DFT results

## OH-terminated α-quartz SiO$_2$(0001) (geminal silanols, 9.7 OH/nm²), etch step (*O)2Si(OH)2 + H2O(g) → (*O)Si(OH)3 + *OH (H2O breaking the Si-O back bond, with a neighbouring group of the surface as the proton's relay), 1.44 nm² surface cell
r2SCAN+rVV10 results
Si-O distance at the transition state (a bond that the reaction forms): 1.75 Å
O-H distance at the transition state (a bond that the reaction forms, shorter of two): 1.14 Å
O-H distance at the transition state (a bond that the reaction forms, longer of two): 1.32 Å
O-H distance at the transition state (a bond that the reaction breaks, shorter of two): 1.10 Å
O-H distance at the transition state (a bond that the reaction breaks, longer of two): 1.32 Å
Si-O distance at the transition state (a bond that the reaction breaks): 1.93 Å

## (2×1)-reconstructed Si(100) surface with each dimer atom capped by a single Cl, etch step (*Si)2SiCl2 + H2O(g) → (*Si)SiCl2(OH) + *SiH (H2O breaking the Si-Si back bond; once the site has reacted with 1 Cl2), 1.18 nm² surface cell
r2SCAN+rVV10 results
remark: includes the strain of a crowded layer
Si-O distance at the transition state (a bond that the reaction forms): 1.83 Å
Si-H distance at the transition state (a bond that the reaction forms): 2.89 Å
O-H distance at the transition state (a bond that the reaction breaks): 1.00 Å
Si-Si distance at the transition state (a bond that the reaction breaks): 3.20 Å